We ran r2SCAN+rVV10 on Rb2K2BeAs2 (space group R-3m, no. 166) and found that its energy separation between the two highest valence bands is 0.00 eV.
We ran r2SCAN on ThBC (space group P4122, no. 91) and found that its absorption cross section per particle volume (C_abs/V) for a small sphere immersed in water, 400 to 700 nm is 20 μm²/μm³ and its absorption cross section per particle volume (C_abs/V) for a small sphere immersed in water, 700 to 1350 nm is 9.5 μm²/μm³.